SnGe (space group P-3m1); GGA-PBEsol; density of states within about 0.2 eV of the Fermi level: 0.239 states/eV per atom; mean Fermi velocity: 4.443 10⁵ m/s; shear modulus (Hill average): 21.10 GPa; Young's modulus (Hill average): 55.38 GPa; elastic constant C11: 71.89 GPa; elastic constant C12: 37.39 GPa
NiTlSb2 (space group #115); vdW-DF-cx; density of states within about 0.2 eV of the Fermi level: 0.440 states/eV per atom; mean Fermi velocity: 4.479 10⁵ m/s